Computed values

Hf4ZrN5 (I4/mmm), (001)-plane biaxial strain: +2% | LAK | density of states within about 0.2 eV of the Fermi energy 0.311 states/eV per atom
L12 Pt3Pb (Pm-3m) | PBEsol | density of states within about 0.2 eV of the Fermi energy 0.279 states/eV per atom | mean carrier speed at the Fermi energy 3.032 10⁵ m/s
Ni2PI (Cm) | PW91 | density of states within about 0.2 eV of the Fermi energy 0.662 states/eV per atom
ReSeS, two-dimensional (2D) nanosheet | r2SCAN | density of states within about 0.2 eV of the Fermi energy 0.728 states/eV per atom
A15 Mo3Pt, under uniaxial strain of -0.8% in the [111] direction | WC | density of states within about 0.2 eV of the Fermi energy 1.008 states/eV per atom
NbS2 (P-3m1), at 8 GPa | PBEsol | density of states within about 0.2 eV of the Fermi energy 0.464 states/eV per atom | mean carrier speed at the Fermi energy 5.636 10⁵ m/s
MoReSe4 (P-6m2) | PBE | density of states within about 0.2 eV of the Fermi energy 0.608 states/eV per atom | spin polarization P close to the Fermi level 3.07 % | largest on-site spin moment 0.103 Bohr magnetons
Ba2Ru2N3F3 (Fmm2) | r2SCAN | density of states within about 0.2 eV of the Fermi energy 0.164 states/eV per atom
Ni3Cu3Sn2 (Pm), at 2.5 GPa | PBE | density of states within about 0.2 eV of the Fermi energy 0.480 states/eV per atom
Nb3Mo3Al2 (Pmm2), +0.8% uniaxial strain along [100] | r2SCAN | density of states within about 0.2 eV of the Fermi energy 0.883 states/eV per atom | elastic strain energy 0.801 meV/atom | uniaxial stress (+ tensile, − compressive) 2.130 GPa
Co5Pd3 (C2/m), under uniaxial strain of -4.5% in the [010] direction | vdW-DF-cx | density of states within about 0.2 eV of the Fermi energy 1.030 states/eV per atom | spin polarization P close to the Fermi level -72.91 % | largest on-site spin moment 1.819 Bohr magnetons
AuCd3 (Pm-3m) | PBE | density of states within about 0.2 eV of the Fermi energy 0.322 states/eV per atom
Mg3HgSe2Te2 (Pmmm) | r2SCAN (remark: doubtful) | density of states within about 0.2 eV of the Fermi energy 0.118 states/eV per atom
IrCo2Ag (P3m1) | PBE | density of states within about 0.2 eV of the Fermi energy 0.873 states/eV per atom | mean carrier speed at the Fermi energy 3.333 10⁵ m/s | spin polarization P close to the Fermi level -16.67 % | largest on-site spin moment 1.750 Bohr magnetons | orientationally averaged unscreened plasma frequency 5.403 eV | ab-plane unscreened plasma frequency 6.107 eV
TiFeCoPt (P4mm), +3% uniaxial strain along [110] | PBE | density of states within about 0.2 eV of the Fermi energy 0.905 states/eV per atom | mean carrier speed at the Fermi energy 2.156 10⁵ m/s | spin polarization P close to the Fermi level -68.54 % | largest on-site spin moment 2.295 Bohr magnetons | elastic strain energy 7.507 meV/atom | uniaxial stress (+ tensile, − compressive) 6.187 GPa
MnFe5Sn2Ge2 (Cm), under uniaxial strain of +3% in the [100] direction | PBE+rVV10L | density of states within about 0.2 eV of the Fermi energy 0.569 states/eV per atom | spin polarization P close to the Fermi level -2.75 % | largest on-site spin moment 2.166 Bohr magnetons
CoNiSbI (P3m1) | PBEsol | density of states within about 0.2 eV of the Fermi energy 0.799 states/eV per atom | mean carrier speed at the Fermi energy 2.280 10⁵ m/s | spin polarization P close to the Fermi level -29.10 % | largest on-site spin moment 1.688 Bohr magnetons
Ti3NiSi4 (Pm), ε_biax = +2% in the (001) plane, all other strains zero | PBE | density of states within about 0.2 eV of the Fermi energy 0.527 states/eV per atom | elastic strain energy 11.41 meV/atom | mean in-plane stress (negative in compression) 6.008 GPa
Zr3TiN4 (P4/mmm), +1.5% biaxial strain in the (001) plane | LDA | density of states within about 0.2 eV of the Fermi energy 0.383 states/eV per atom | elastic strain energy 9.942 meV/atom | mean in-plane stress (negative in compression) 9.185 GPa
rock-salt TiN (Fm-3m), +0.5% uniaxial strain along [110] | LDA | density of states within about 0.2 eV of the Fermi energy 0.407 states/eV per atom | mean carrier speed at the Fermi energy 7.221 10⁵ m/s
TiPtSe4 (P-3m1), ε_biax = +2% in the (0001) plane, all other strains zero | rev-vdW-DF2 | density of states within about 0.2 eV of the Fermi energy 0.315 states/eV per atom | elastic strain energy 8.430 meV/atom | mean in-plane stress (negative in compression) 3.107 GPa
Cu2NiSn (Amm2), under uniaxial strain of -1.2% in the [010] direction | PBEsol | density of states within about 0.2 eV of the Fermi energy 0.441 states/eV per atom | elastic strain energy 0.817 meV/atom | uniaxial stress (+ tensile, − compressive) -1.576 GPa
CuSn3O4 (P4mm) | optB88-vdW | density of states within about 0.2 eV of the Fermi energy 0.202 states/eV per atom
TaZr2W4Al (P4/mmm), on the lattice of TaNb2W4Al | SCAN | density of states within about 0.2 eV of the Fermi energy 0.925 states/eV per atom